At the r2SCAN level, La2EuPt3Pb3 (Amm2) shows a per-atom electron population of the occupied Eu(4f) states of 6.8, an E_F-referenced center of mass of the occupied Eu 4f partial DOS of -0.25 eV, a per-atom electron population of the occupied Pt(5d) states of 9.0, an E_F-referenced center of mass of the occupied Pt 5d partial DOS of -3.25 eV, a per-atom electron population of the occupied Pb(6s) states of 1.5 and an E_F-referenced center of mass of the occupied Pb 6s partial DOS of -8.91 eV. According to r2SCAN, Ba4MgAu3 (Pmm2) has a per-atom electron population of the occupied Ba(5p) states of 6.0, an E_F-referenced center of mass of the occupied Ba 5p partial DOS of -14.38 eV, a per-atom electron population of the occupied Au(5d) states of 9.9 and an E_F-referenced center of mass of the occupied Au 5d partial DOS of -4.58 eV. According to r2SCAN+U, RbPu4O12 (P-1) has a per-atom electron population of the occupied Rb(4p) states of 5.9, a mean energy of the filled rubidium 4p states measured from the valence band edge of -9.35 eV, a per-atom electron population of the occupied Pu(6d) states of 1.4, a mean energy of the filled plutonium 6d states measured from the valence band edge of -3.91 eV, a per-atom electron population of the occupied Pu(5f) states of 4.8 and a mean energy of the filled plutonium 5f states measured from the valence band edge of -2.09 eV. At the r2SCAN+rVV10 level, RbTlCu2I4 (I222) shows a per-atom electron population of the occupied Rb(4p) states of 6.0, a mean energy of the filled rubidium 4p states measured from the valence band edge of -10.56 eV, a per-atom electron population of the occupied Tl(6s) states of 2.0, a mean energy of the filled thallium 6s states measured from the valence band edge of -4.62 eV, a per-atom electron population of the occupied Tl(6p) states of 1.0 and a per-atom electron population of the occupied Cu(3d) states of 9.8. According to r2SCAN, Sr2Ni4InGe3 (P-4m2) has a per-atom electron population of the occupied Ge(4s) states of 1.6, an E_F-referenced center of mass of the occupied Ge 4s partial DOS of -8.78 eV, a per-atom electron population of the occupied Ge(4p) states of 3.3 and an E_F-referenced center of mass of the occupied Ge 4p partial DOS of -3.00 eV. At the r2SCAN level, ScRh4Al3 (P4/mmm) shows a per-atom electron population of the occupied Sc(3d) states of 1.8, an E_F-referenced center of mass of the occupied Sc 3d partial DOS of -3.36 eV, a per-atom electron population of the occupied Rh(4d) states of 8.5, an E_F-referenced center of mass of the occupied Rh 4d partial DOS of -3.35 eV, a per-atom electron population of the occupied Al(3p) states of 2.1 and an E_F-referenced center of mass of the occupied Al 3p partial DOS of -4.30 eV. At the r2SCAN level, BaPdAs2 (Cmcm) shows a per-atom electron population of the occupied Ba(5p) states of 6.0, an E_F-referenced center of mass of the occupied Ba 5p partial DOS of -13.38 eV, a per-atom electron population of the occupied Pd(4d) states of 9.2, an E_F-referenced center of mass of the occupied Pd 4d partial DOS of -3.33 eV, a per-atom electron population of the occupied As(4s) states of 1.8 and an E_F-referenced center of mass of the occupied As 4s partial DOS of -10.81 eV. At the r2SCAN+rVV10 level, K2TlCaCl6 (P2_1/c) shows a per-atom electron population of the occupied K(3p) states of 6.0, a mean energy of the filled potassium 3p states measured from the valence band edge of -12.52 eV, a per-atom electron population of the occupied Tl(6s) states of 1.5, a mean energy of the filled thallium 6s states measured from the valence band edge of -4.40 eV, a per-atom electron population of the occupied Tl(6p) states of 1.1 and a per-atom electron population of the occupied Cl(3p) states of 5.6. At the r2SCAN level, VPd9Sn2 (P4/mmm) shows a per-atom electron population of the occupied Sn(5p) states of 2.4 and an E_F-referenced center of mass of the occupied Sn 5p partial DOS of -4.46 eV. At the r2SCAN level, Y2Pd4GaSn3 (P-4m2) shows a per-atom electron population of the occupied Ga(4p) states of 2.3, an E_F-referenced center of mass of the occupied Ga 4p partial DOS of -3.12 eV, a per-atom electron population of the occupied Sn(5s) states of 1.3, an E_F-referenced center of mass of the occupied Sn 5s partial DOS of -8.00 eV, a per-atom electron population of the occupied Sn(5p) states of 2.8 and an E_F-referenced center of mass of the occupied Sn 5p partial DOS of -3.10 eV. At the r2SCAN level, Li3Y2ScSe6 (C2/m) shows a per-atom electron population of the occupied Y(4d) states of 1.8, a per-atom electron population of the occupied Sc(3d) states of 1.6, a per-atom electron population of the occupied Se(4p) states of 4.9 and a mean energy of the filled selenium 4p states measured from the valence band edge of -1.94 eV. At the r2SCAN+rVV10 level, Sc3Te2Se2 (C2/m) shows a per-atom electron population of the occupied Se(4p) states of 4.7 and an E_F-referenced center of mass of the occupied Se 4p partial DOS of -4.04 eV. According to r2SCAN, LaHTe (P-6m2) has a per-atom electron population of the occupied La(5d) states of 2.0, a per-atom electron population of the occupied La(4f) states of 0.2, a mean energy of the filled lanthanum 4f states measured from the valence band edge of -0.92 eV, a per-atom electron population of the occupied H(1s) states of 1.2, a mean energy of the filled hydrogen 1s states measured from the valence band edge of -2.08 eV and a per-atom electron population of the occupied Te(5s) states of 1.7. At the r2SCAN level, Ni2ZrIn (Pmma) shows a per-atom electron population of the occupied Ni(3d) states of 8.8, an E_F-referenced center of mass of the occupied Ni 3d partial DOS of -2.19 eV, a per-atom electron population of the occupied Zr(4d) states of 3.1, an E_F-referenced center of mass of the occupied Zr 4d partial DOS of -2.51 eV, a per-atom electron population of the occupied In(5s) states of 1.1 and an E_F-referenced center of mass of the occupied In 5s partial DOS of -6.48 eV. According to r2SCAN+rVV10, C18H10F12I2N2 (P-1) has a per-atom electron population of the occupied I(5p) states of 4.8, a mean energy of the filled iodine 5p states measured from the valence band edge of -0.95 eV, a per-atom electron population of the occupied F(2p) states of 5.2 and a mean energy of the filled fluorine 2p states measured from the valence band edge of -6.23 eV. According to r2SCAN, Cs4CdU3O12 (Im-3m) has a per-atom electron population of the occupied U(5f) states of 2.5, a mean energy of the filled uranium 5f states measured from the valence band edge of -1.77 eV, a per-atom electron population of the occupied O(2p) states of 4.7 and a mean energy of the filled oxygen 2p states measured from the valence band edge of -1.84 eV. At the r2SCAN level, Rb3MgH5 (I4/mcm) shows a per-atom electron population of the occupied Rb(4p) states of 6.0, a mean energy of the filled rubidium 4p states measured from the valence band edge of -10.82 eV, a per-atom electron population of the occupied H(1s) states of 1.6 and a mean energy of the filled hydrogen 1s states measured from the valence band edge of -1.55 eV. According to r2SCAN, CuSe2 (P6_3/mmc) has a per-atom electron population of the occupied Cu(3d) states of 9.6, an E_F-referenced center of mass of the occupied Cu 3d partial DOS of -2.79 eV, a per-atom electron population of the occupied Se(4p) states of 4.4 and an E_F-referenced center of mass of the occupied Se 4p partial DOS of -3.78 eV. According to r2SCAN+U, CuP2O6 (C2/c) has a per-atom electron population of the occupied Cu(3d) states of 9.1, a mean energy of the filled copper 3d states measured from the valence band edge of -3.25 eV, a per-atom electron population of the occupied P(3p) states of 1.1, a mean energy of the filled phosphorus 3p states measured from the valence band edge of -6.29 eV, a per-atom electron population of the occupied O(2p) states of 5.0 and a mean energy of the filled oxygen 2p states measured from the valence band edge of -3.57 eV. At the r2SCAN level, ThFe5 (P6/mmm) shows a per-atom electron population of the occupied Th(6d) states of 3.2, an E_F-referenced center of mass of the occupied Th 6d partial DOS of -2.67 eV, a per-atom electron population of the occupied Th(5f) states of 0.6, an E_F-referenced center of mass of the occupied Th 5f partial DOS of -1.62 eV, a per-atom electron population of the occupied Fe(3d) states of 6.7 and an E_F-referenced center of mass of the occupied Fe 3d partial DOS of -2.43 eV. According to r2SCAN, BaAu5Sn2 (Immm) has a per-atom electron population of the occupied Sn(5p) states of 3.1 and an E_F-referenced center of mass of the occupied Sn 5p partial DOS of -3.24 eV. At the r2SCAN+rVV10 level, C7H8ClNO (P2_1/c) shows a per-atom electron population of the occupied C(2p) states of 2.8, a mean energy of the filled carbon 2p states measured from the valence band edge of -5.01 eV, a per-atom electron population of the occupied H(1s) states of 0.6, a mean energy of the filled hydrogen 1s states measured from the valence band edge of -5.54 eV, a per-atom electron population of the occupied O(2p) states of 4.6 and a mean energy of the filled oxygen 2p states measured from the valence band edge of -3.07 eV. According to r2SCAN+U, ZnNiP2O7 (P-1) has a per-atom electron population of the occupied O(2p) states of 5.1 and a mean energy of the filled oxygen 2p states measured from the valence band edge of -3.33 eV. According to r2SCAN, Sr6Pt2In (Immm) has a per-atom electron population of the occupied Pt(5d) states of 9.5, an E_F-referenced center of mass of the occupied Pt 5d partial DOS of -2.84 eV, a per-atom electron population of the occupied In(5s) states of 1.7, an E_F-referenced center of mass of the occupied In 5s partial DOS of -5.06 eV, a per-atom electron population of the occupied In(5p) states of 3.4 and an E_F-referenced center of mass of the occupied In 5p partial DOS of -0.99 eV.